Au1 Ba1 Te3 Y1 (space group P2_1/m, #11) | r2SCAN | formation energy from the elements -1.45 eV atom⁻¹
C1 N1 Pt2 Zr4 (space group P-3m1, #164) | PET-OMat-S (machine-learned potential) | formation energy from the elements -1.06 eV atom⁻¹
Ag2 Ge1 Hg1 S4 (space group I-42m, #121) | PBEsol | formation energy from the elements -0.24 eV atom⁻¹
In2S2Te (space group I41md) | PBEsol | formation energy from the elements -0.45 eV atom⁻¹